Simulation summary

Interstitial H in β-MoSi2 (P6222) was studied in r²SCAN, where its H binding energy (one added atom) equals -2.09 eV, its ΔV_rel(H_i) equals 3.9 Å^3 and its net spin moment change of the simulation cell after inserting one hydrogen atom equals 0.00 μB.
Within r²SCAN, Hf2CoCuGe2 (P3m1) is found to have a ρ of 11.05 g cm⁻³, a ΔE vs. competing phases of 13 meV per atom, an atomisation energy per atom of 5.43 eV/atom and a N(EF) of 0.11 per eV per atom.
Within r²SCAN+rVV10, a (110)-oriented β-PbF2 surface is found to have a specific surface energy of 0.40 J/m².
a (211)-oriented HfTa surface (Pm-3m, cubic) was studied in PBE, where its work function φ equals 3.79 eV.